Within DFT-PBEsol, NaAuO2 (Cmcm) (+3% uniaxial strain along [010]) is found to have a longest distance from Au to its first shell of neighbours of 2.010 Å and a mean transverse strain of -0.993 %.
SnAu2H8 (P-1) (-1.6% uniaxial strain along [100]) was studied in r2SCAN+D3(BJ), where its longest distance from Au to its first shell of neighbours equals 2.008 Å and its mean transverse strain equals 0.306 %.
Y2Au3Si (Pmm2) was studied in DFT-r2SCAN, where its longest distance from Au to its first shell of neighbours equals 3.588 Å.
Within r2SCAN+D3(BJ), Au2GeSe3 (Cmc21) (+1.5% biaxial strain in the (100) plane) is found to have a longest distance from Au to its first shell of neighbours of 2.443 Å and a strain normal to the (100) plane of -2.299 %.
Within HSE06+D3, AuCl3 (P21/c) (+1% biaxial strain in the (001) plane) is found to have a longest distance from Au to its first shell of neighbours of 2.346 Å.
Within DFT-PBEsol, AuAg4CuSn4 (Pm) (-2% biaxial strain in the (001) plane) is found to have a longest distance from Au to its first shell of neighbours of 3.046 Å and a strain normal to the (001) plane of 3.261 %.
Within DFT-PBEsol, Co2Au3In2Bi (Pmm2) is found to have a longest distance from Au to its first shell of neighbours of 3.519 Å.
Within DFT-r2SCAN, Ta4Au (Fmmm) is found to have a longest distance from Au to its first shell of neighbours of 3.446 Å.
FeCo3Au3 (Cm) (-1.5% uniaxial strain along [100]) was studied in DFT-PBEsol, where its longest distance from Au to its first shell of neighbours equals 2.896 Å and its mean transverse strain equals 0.621 %.
CrAu2 (Pnma) was studied in DFT-PBEsol, where its longest distance from Au to its first shell of neighbours equals 2.886 Å.
Ir5Au (Cmmm) (-1% biaxial strain in the (100) plane) was studied in DFT-r2SCAN, where its longest distance from Au to its first shell of neighbours equals 2.818 Å and its strain normal to the (100) plane equals 0.936 %.
Within DFT-r2SCAN, Ni3AuSn2Sb (Cm) (+3% biaxial strain in the (001) plane) is found to have a longest distance from Au to its first shell of neighbours of 2.860 Å and a strain normal to the (001) plane of -2.521 %.
RbZnAuTe2 (Cmme) (-2.4% biaxial strain in the (010) plane) was studied in DFT-HSE06, where its longest distance from Au to its first shell of neighbours equals 2.587 Å and its strain normal to the (010) plane equals 2.022 %.
Au2In3Sb2 (Fmm2) (at 6 GPa) was studied in DFT-PBEsol, where its longest distance from Au to its first shell of neighbours equals 3.237 Å and its change in volume equals -7.449 %.
Within DFT-PBEsol, Na2AuCoO4 (Pm) (at 2 GPa) is found to have a longest distance from Au to its first shell of neighbours of 1.984 Å and a change in volume of -5.587 %.
Ba4Au2BiP (Pmmm) was studied in DFT-HSE06, where its longest distance from Au to its first shell of neighbours equals 4.075 Å.
W2Au10Zn3Pd (Amm2) (-1% biaxial strain in the (001) plane) was studied in DFT-r2SCAN, where its longest distance from Au to its first shell of neighbours equals 3.050 Å and its strain normal to the (001) plane equals 1.462 %.
SmAuGe (Cmc21) (-3% biaxial strain in the (0001) plane) was studied in DFT-PBEsol, where its longest distance from Au to its first shell of neighbours equals 2.505 Å and its strain normal to the (0001) plane equals 5.587 %.
Sr4PdAu3 (Pmm2) was studied in DFT-r2SCAN, where its longest distance from Au to its first shell of neighbours equals 3.344 Å.
MnAu8Cu2 (C2/m) (+1.5% biaxial strain in the (100) plane) was studied in DFT-PBEsol, where its longest distance from Au to its first shell of neighbours equals 3.039 Å and its strain normal to the (100) plane equals -2.356 %.
YAuSnS3 (Cmcm) (+0.75% biaxial strain in the (001) plane) was studied in DFT-r2SCAN, where its longest distance from Au to its first shell of neighbours equals 2.327 Å and its strain normal to the (001) plane equals -0.287 %.
AuAgBr5 (C2/m) (-0.8% biaxial strain in the (100) plane) was studied in r2SCAN+D3(BJ), where its longest distance from Au to its first shell of neighbours equals 2.450 Å and its strain normal to the (100) plane equals 0.631 %.
LaAuO2 (Pnnm) (+1% biaxial strain in the (010) plane) was studied in DFT-HSE06, where its longest distance from Au to its first shell of neighbours equals 2.001 Å and its strain normal to the (010) plane equals -0.692 %.
Within DFT-r2SCAN, Ag2AuSb4 (C2/m) (+0.5% biaxial strain in the (001) plane) is found to have a longest distance from Au to its first shell of neighbours of 2.925 Å and a strain normal to the (001) plane of -1.137 %.